diamond cubic Si [Fd-3m], Ga on Si's site next to Te on Si's site, charge 0, spin 1/2, about C3v symmetry
functional: HSE06
remark: the cell is far too small for this state; sensitive to the k-mesh
total spin population on the Ga atoms: 0.02 electrons
total spin population on the Si atoms: 0.96 electrons
total spin population on the Te atoms: 0.02 electrons

GaInO$_4$Zn [P2/m], W$_{In}$-Zn$_{Ga}$, Ga and Zn arranged in ordered rows, charge 0, total spin 1, In site with 6 O neighbours averaging 2.19 Å, close to Cs symmetry
functional: r2SCAN on HSE06 geometries
remark: sensitive to the k-mesh
total spin population on the Ga atoms: 0.01 electrons
total spin population on the In atoms: 0.09 electrons
total spin population on the O atoms: 0.41 electrons
total spin population on the W atoms: 1.48 electrons
total spin population on the Zn atoms: 0.01 electrons

monoclinic Ga$_2$O$_3$, Li$_{Ga}$-Zr$_{Ga}$, defect charge 0, S = 1/2, Ga positions (4 × O, d$_{avg}$ = 1.84 Å) and (6 × O, d$_{avg}$ = 2.00 Å), ~C1 point symmetry
functional: HSE06
total spin population on the Ga atoms: -0.02 electrons
total spin population on the Li atoms: 0.00 electrons
total spin population on the O atoms: 1.02 electrons
total spin population on the Zr atoms: 0.00 electrons

GaP, Pt$_{Ga}$ defect, -2 charge state, S = 1/2, symmetry close to Cs
functional: HSE06
total spin population on the Ga atoms: 0.14 electrons
total spin population on the P atoms: 0.44 electrons
total spin population on the Pt atoms: 0.42 electrons

GaN, Pt$_{Ga}$ defect, q = -1, S = 1, approx. C3v
functional: HSE06
total spin population on the Ga atoms: 0.09 electrons
total spin population on the N atoms: 0.74 electrons
total spin population on the Pt atoms: 1.17 electrons

argutite (GeO$_2$), Ga$_{Ge}$-Si$_{Ge}$, 0 charge state, S = 1/2, symmetry close to Cs
functional: DD-PBE0 on HSE06 geometries
total spin population on the Ga atoms: -0.01 electrons
total spin population on the Ge atoms: -0.01 electrons
total spin population on the O atoms: 1.03 electrons
total spin population on the Si atoms: -0.01 electrons

MgO, Ga$_{Mg}$-Ga$_{Mg}$, spin-1/2 center with charge +1 and roughly C_2v symmetry
functional: DD-PBE0 on HSE06 geometries
remark: this charge is never the stable one
total spin population on the Ga atoms: 0.39 electrons
total spin population on the Mg atoms: 0.09 electrons
total spin population on the O atoms: 0.52 electrons

monoclinic ZrO2 [P21/c], Ga on Zr's site, charge +2, spin 3/2, about C1 symmetry
functional: HSE06
remark: a lower, rearranged state exists
total spin population on the Ga atoms: -0.01 electrons
total spin population on the O atoms: 3.11 electrons
total spin population on the Zr atoms: -0.10 electrons